At the LDA level, the (110) surface of TaMo4 (I4/m) (9.9 Å film) shows a work function of 4.2 eV.

According to r²SCAN, the (11-20) surface of PtSeTe (P3m1) (9.8 Å film) has a density of states within about 0.2 eV of the Fermi level of 0.270 states/eV per atom.

According to GGA-PBE, a Si6VW2(001) slab (#71) (19.0 Å film) has a work function of 4.9 eV.

At the WC level, chlorine substituting for sulfur (Cl_S) in Al2HgS4 (#111) (25% Cl) shows a computed widest gap near the Fermi level of 0.883 eV and a computed gap between filled and empty levels of 0.000 eV.

According to r2SCAN+D3(BJ)-ATM, a neutral aluminum vacancy (V_Al) in wurtzite aluminum monophosphide (48-atom cell) has a largest spin moment on one atom of 0.312 μB.

At the GGA-PBE level, vanadium substituting for titanium in GeO4Ti (#65) (1 in 4) shows a lattice constant a of 6.459 Å, a lattice constant b of 6.471 Å, a lattice constant c of 2.915 Å, a mean distance from the doped site to its 6 nearest neighbours of 1.943 Å and a change in volume per atom of -0.964 %.

At the r2SCAN+D3(BJ) level, La substituting for Ca in SrCaTi2O6 (I-42m) (1 in 4) shows a computed widest gap near the Fermi level of 2.724 eV and a computed gap between filled and empty levels of 0.000 eV.

At the GGA-PBEsol level, Cu4Zn (I4/m) shows a density of states within about 0.4 eV of the Fermi level of 0.280 states/eV per atom.